Calculated properties

[r2SCAN meta-GGA] CaAuGaAl (Cmc21, #36): electrons per atom (filled shells, Au 5d) = 9.6, band centre from the Fermi level (filled shells, Au 5d) = -5.45 eV, electrons per atom (filled shells, Ga 4s) = 1.3, band centre from the Fermi level (filled shells, Ga 4s) = -6.45 eV, electrons per atom (filled shells, Ga 4p) = 2.6, band centre from the Fermi level (filled shells, Ga 4p) = -2.88 eV
[r²SCAN+rVV10] Ba5GaAt5 (C2/m): states at Fermi level with spin-orbit coupling = 0.12 per eV per atom